Computed values

With r²SCAN, we obtain for a neutral sulfur vacancy (site 5 of 6) in Cd2S6SeZn5 in R3m, rhombohedral (42-atom cell) a calculated max. energy gap near EF of 0.781 eV and a calculated ε(lowest unoccupied) − ε(highest occupied) of 0.781 eV.